Calculated properties

crystal & symmetry & system & theory & result \\
\hline
anti-rutile Ti2N & - & (001) plane strained biaxially by -0.5% & GFN1-xTB (tight binding) & energy relative to the unstrained cell 0.324 meV/atom; mean in-plane stress, positive in tension -1.345 GPa \\
CdI2-type NiO2 & - & (0001) plane strained biaxially by +1.5% & r2SCAN+rVV10 & energy relative to the unstrained cell 6.207 meV/atom; mean in-plane stress, positive in tension 6.791 GPa \\
WB4 & Immm & (001) plane strained biaxially by +1.5% & MACE-MPA-0 (machine-learned potential) & energy relative to the unstrained cell 4.850 meV/atom; mean in-plane stress, positive in tension 5.985 GPa \\
Sc2Se3 & Pnma & (100) plane strained biaxially by -1% & PET-OMat-S (machine-learned potential) & energy relative to the unstrained cell 1.645 meV/atom; mean in-plane stress, positive in tension -1.252 GPa \\
Ta2WMo2 & I4mm & (001) plane strained biaxially by -0.75% & EAM (force field) & energy relative to the unstrained cell 2.057 meV/atom; mean in-plane stress, positive in tension -2.671 GPa \\
SbSI & Pnma & +1% biaxial strain in the (001) plane & PBE+D3(BJ) & energy relative to the unstrained cell 0.814 meV/atom; mean in-plane stress, positive in tension 0.471 GPa \\
MoSeTe & R3m & (0001) plane strained biaxially by -2.4% & optB86b-vdW & energy relative to the unstrained cell 15.29 meV/atom; mean in-plane stress, positive in tension -4.625 GPa \\
CdZnSn2O6 & R3 & -1.5% uniaxial strain along [11-20], other dimensions held & LDA & energy relative to the unstrained cell 2.553 meV/atom; uniaxial stress, positive in tension -4.639 GPa \\
La2O3 & P-3m1 & (10-10) plane strained biaxially by +1.2% & PET-MAD-S 1.6 (machine-learned potential) & energy relative to the unstrained cell 1.282 meV/atom; mean in-plane stress, positive in tension 1.106 GPa \\
Ge2SSe & Pmn21 & +2.4% biaxial strain in the (010) plane & LDA & energy relative to the unstrained cell 7.202 meV/atom; mean in-plane stress, positive in tension 2.421 GPa \\
zinc-blende AlP & - & +3% [001] uniaxial strain, lateral dimensions fixed & PBE & energy relative to the unstrained cell 7.142 meV/atom; uniaxial stress, positive in tension 3.690 GPa \\
Ba8NBi4F & C2/m & under uniaxial strain of +0.5% in the [001] direction & LDA & energy relative to the unstrained cell 0.175 meV/atom; uniaxial stress, positive in tension 0.317 GPa \\
SiO2 & P3121 & +1.2% biaxial strain in the (0001) plane & r2SCAN & energy relative to the unstrained cell 1.009 meV/atom; mean in-plane stress, positive in tension 1.053 GPa \\
W2MoS3Se3 & - & nanosheet, uniaxial strain of +2.4% in the sheet plane, transverse to the shortest primitive vector, no Poisson relaxation & Stillinger-Weber (force field) & energy relative to the unstrained cell 6.151 meV/atom; uniaxial stress, positive in tension 2.706 N/m \\
NbC & F-43m & under uniaxial strain of -0.75% in the [111] direction & PET-OMat-S (machine-learned potential) & energy relative to the unstrained cell 0.334 meV/atom; uniaxial stress, positive in tension -1.121 GPa \\
SnO2 & I4/m & +1.6% uniaxial strain along [001], other dimensions held & rigid-ion Morse (force field) & energy relative to the unstrained cell 3.679 meV/atom; uniaxial stress, positive in tension 4.829 GPa \\
ordered Sn0.5Si0.5O2 & P2 & (010) plane strained biaxially by +0.8% & rigid-ion Morse (force field) & energy relative to the unstrained cell 0.567 meV/atom; mean in-plane stress, positive in tension 0.744 GPa \\
CdZnCl2Br2 & Cm & (100) plane strained biaxially by +1% & r2SCAN+D3(BJ) & energy relative to the unstrained cell 1.049 meV/atom; mean in-plane stress, positive in tension 0.810 GPa \\
NaBiS2 & R-3m & (0001) plane strained biaxially by +1.5% & PBE & energy relative to the unstrained cell 2.990 meV/atom; mean in-plane stress, positive in tension 1.328 GPa \\
Li4NH & I41/a & (100) plane strained biaxially by -2% & MACE-MPA-0 (machine-learned potential) & energy relative to the unstrained cell -2.155 meV/atom; mean in-plane stress, positive in tension -0.829 GPa \\
NaZnAs & P4/nmm & +2.25% (001) biaxial strain, out-of-plane dimension fixed & PBE & energy relative to the unstrained cell 6.128 meV/atom; mean in-plane stress, positive in tension 2.055 GPa \\
cubic CsCdCl3 & - & (001) plane strained biaxially by -1.5% & PBE & energy relative to the unstrained cell 2.546 meV/atom; mean in-plane stress, positive in tension -0.932 GPa \\
W3MoO12 & Pmm2 & -2.4% biaxial strain in the (001) plane, other dimensions held & WC & energy relative to the unstrained cell 27.25 meV/atom; mean in-plane stress, positive in tension -13.58 GPa \\
ordered In0.5Al1.5O3 & Cm & +1% (001) biaxial strain, out-of-plane dimension fixed & SevenNet-0 (machine-learned potential) & energy relative to the unstrained cell 2.373 meV/atom; mean in-plane stress, positive in tension 3.437 GPa \\
3C-GaP & - & -3% (001) biaxial strain, out-of-plane dimension fixed & r2SCAN+D4 & energy relative to the unstrained cell 24.40 meV/atom; mean in-plane stress, positive in tension -7.054 GPa \\
Ta3W2C5 & R-3m & (0001) plane strained biaxially by +1.5% & r2SCAN & energy relative to the unstrained cell 9.587 meV/atom; mean in-plane stress, positive in tension 9.399 GPa \\
ScGaAl2N4 & Cm & +0.8% biaxial strain in the (010) plane & MACE-MPA-0 (machine-learned potential) & energy relative to the unstrained cell 1.433 meV/atom; mean in-plane stress, positive in tension 2.424 GPa \\
Ga4AlPAs4 & Cm & (001) plane strained biaxially by +2.25% & GFN1-xTB (tight binding) & energy relative to the unstrained cell 7.082 meV/atom; mean in-plane stress, positive in tension 2.140 GPa \\
Sr2ZrRuO6 & I4/m & -4.5% (001) biaxial strain, out-of-plane dimension fixed & MACE-MPA-0 (machine-learned potential) & energy relative to the unstrained cell 61.79 meV/atom; mean in-plane stress, positive in tension -18.12 GPa \\
Hf3ZrS5Se3 & Cm & (100) plane strained biaxially by -0.5% & PET-OMat-S+D3(BJ) (machine-learned potential) & energy relative to the unstrained cell 0.589 meV/atom; mean in-plane stress, positive in tension -0.802 GPa \\
AlIn4GaTe3Se3 & - & nanosheet, biaxial in-plane strain ε = -1.5% & r2SCAN & energy relative to the unstrained cell 4.147 meV/atom; mean in-plane stress, positive in tension -1.205 N/m \\
FeCoF4 & Cmmm & -2.4% [010] uniaxial strain, lateral dimensions fixed & SevenNet-0 (machine-learned potential) & energy relative to the unstrained cell 3.617 meV/atom; uniaxial stress, positive in tension -3.957 GPa \\